DFT results

PBEsol+SOC gives GaFeTi₂ (No. 216) (in the unit cell of Mn₂FeGa) a net spin moment of 0.0 μB/atom.
MS0 gives MnMg₂IBr₅ (No. 8) (ferromagnetic order) a net spin moment of 0.6 μB/atom.
hybrid DFT (HSE06) gives Cr2AgSe4 (Fd-3m) (spins tetrahedral) a net spin moment of 0.0 μB/atom.
WC gives Al₂Mn (No. 123) a net spin moment of 0.4 μB/atom.
DFT (LDA) predicts that MnTaSe₅ (No. 11) (remark: not the ground state) has a net spin moment of 0.5 μB/atom.
DFT-PBEsol gives VCr₂CdO₆ (No. 146) (R3 ordering, 38% unlike pairs) a net spin moment of 0.7 μB/atom.
DFT-PBEsol gives Pb₄CoMn₃Y₂ (No. 115) (remark: not the ground state; doubtful: two programs disagree under PBEsol) a net spin moment of 0.9 μB/atom.
HSEsol predicts that MnCo2Al3 (P4/mmm) has a net spin moment of 0.9 μB/atom.